{"formula": "clinopyroxene MgGeO3", "sg": "C2/c", "xc": "the RPA on formation and cohesion (on PBEsol's orbitals)", "cohesive energy by the RPA [eV per atom]": 4.83, "formation energy by the RPA [eV per atom]": -2.38, "experiment": "MgGeO3 (phase not stated): formation enthalpy = -1208.3 kJ/mol (298 K)"}
{"formula": "MoOs3", "sg": "No. 194", "xc": "the RPA on formation and cohesion (on PBEsol's orbitals)", "cohesive energy by the RPA [eV per atom]": 7.73, "formation energy by the RPA [eV per atom]": -0.06}
{"formula": "Sc2RhAl3", "sg": "No. 63", "xc": "the RPA on formation and cohesion (on PBEsol's orbitals)", "cohesive energy by the RPA [eV per atom]": 4.45, "formation energy by the RPA [eV per atom]": -0.74}